Calculated properties

* Ni<sub>2</sub>Si (P-62m): r2SCAN ρ<sub>calc</sub> 7.51 g cm⁻³, decomposition energy (negative if stable) -42 meV atom⁻¹, cohesive energy (E<sub>coh</sub>) 5.18 eV atom⁻¹, DOS at the Fermi level 0.30 per eV per atom; vs expt.: Ni2Si (orthorhombic, Pnma): density 7.4 g/cm³ (298 K)
* Pt2NiAl (I4/mmm): r2SCAN ρ<sub>calc</sub> 14.49 g cm⁻³, decomposition energy (negative if stable) 23 meV atom⁻¹, cohesive energy (E<sub>coh</sub>) 5.57 eV atom⁻¹, DOS at the Fermi level 1.11 per eV per atom